Simulation summary

Crystal  Symmetry  Functional  Result
Au₂NaRb₃Sb₂  Pm  r2SCAN+rVV10  energy separation ΔE to the next valence band 0.32 eV
InPd₄Ba₂As₃  P4̄m2  r2SCAN meta-GGA  N_5d(EF) of Ba in states/(eV·Ba atom) 0.52; N_4d(EF) of Pd in states/(eV·Pd atom) 0.43; N_5s(EF) of In in states/(eV·In atom) 0.11; N_5p(EF) of In in states/(eV·In atom) 0.66; N_4s(EF) of As in states/(eV·As atom) 0.049; N_4p(EF) of As in states/(eV·As atom) 0.66
Zn₄NiLu  P6̄m2  r2SCAN meta-GGA  magnitude of CQ(Ni) 4.98 MHz; highest zero-field quadrupole resonance frequency of the Ni nuclei 2.49 MHz
Mn3OF5  P1  r2SCAN+U  N_3d(EF) of Mn in states/(eV·Mn atom) 0.31; N_2p(EF) of O in states/(eV·O atom) 0.52; N_2p(EF) of F in states/(eV·F atom) 0.048